With MGGAC, we obtain for YBiS2Se (P2/m) (remark: doubtful) a hole mass (harmonic mean over directions) of 1.255 m_e.
Calculations on B₃AlP₃Sb (Cm, monoclinic) with r2SCAN meta-GGA yield a hole mass (harmonic mean over directions) of 0.268 m_e.
Calculations on Be₂HgMgTe₄ (P3m1, trigonal) with DFT-LDA yield a hole mass (harmonic mean over directions) of 0.232 m_e.
Calculations on Zn₄S₃Te (I4̄2m, tetragonal) with r2SCAN meta-GGA yield a hole mass (harmonic mean over directions) of 0.357 m_e and a highest zone-centre vibration of the computed cell of 310.6 cm⁻¹.
Calculations on AlLuSi₂O₇ (C2, monoclinic) with DFT (PBEsol) (remark: doubtful) yield a hole mass (harmonic mean over directions) of 3.001 m_e.
Calculations on NaGaSTe (Cc) with HSE06 hybrid DFT (remark: doubtful) yield a hole mass (harmonic mean over directions) of 0.596 m_e.
Calculations on TlRbS₂ (P6̄m2, hexagonal) with DFT (PBEsol) yield a hole mass (harmonic mean over directions) of 1.378 m_e, a shear modulus (Hill average) of 8.31 GPa, a Young's modulus (Hill average) of 21.98 GPa, an elastic constant C11 of 41.13 GPa and an elastic constant C12 of 31.82 GPa.
Calculations on SnIrCuS₄ (Imma, orthorhombic) with optB88-vdW yield a hole mass (harmonic mean over directions) of 0.663 m_e.
With DFT-LDA, we obtain for Na2HgSnCl6 (R3) a hole mass (harmonic mean over directions) of 1.284 m_e.
With AM05, we obtain for Zn₂HgCdMg₂Te₆ (P2, monoclinic) a hole mass (harmonic mean over directions) of 0.336 m_e and an energy of mixing from MgCdZnTe3 and MgHgZnTe3 in the P2 structure of 0.038 meV/atom.
Calculations on Ge2P2Te5 (P-3m1) with DFT (PBEsol) (remark: doubtful: the gap is so narrow that the bands may be inverted) yield a hole mass (harmonic mean over directions) of 0.178 m_e.
Calculations on InKCs₂Cl₄ (P2/m, monoclinic) with DFT (PBEsol) (remark: doubtful) yield a hole mass (harmonic mean over directions) of 1.265 m_e.
Calculations on BaKP (F4̄3m, cubic) with PBEsol+D3(BJ) (remark: doubtful) yield a hole mass (harmonic mean over directions) of 1.142 m_e.
With r2SCAN meta-GGA, we obtain for AlGaV2O8 (C2/m) a hole mass (harmonic mean over directions) of 1.850 m_e, a highest zone-centre vibration of the computed cell of 978.2 cm⁻¹ and an energy of mixing from GaVO4 and AlVO4 in the Cmcm structure of -0.562 meV/atom.
With DFT (PBEsol), we obtain for Ca₂BaPAs (P4mm, tetragonal) (remark: doubtful) a hole mass (harmonic mean over directions) of 0.488 m_e.
Calculations on ScCN₂F (Cmcm, orthorhombic) with DFT (PBEsol) yield a hole mass (harmonic mean over directions) of 0.766 m_e, a shear modulus (Hill average) of 44.75 GPa, a Young's modulus (Hill average) of 111.8 GPa, a Poisson's ratio (Hill average) of 0.250 and a longitudinal speed of sound in a polycrystal of 6.341 km/s.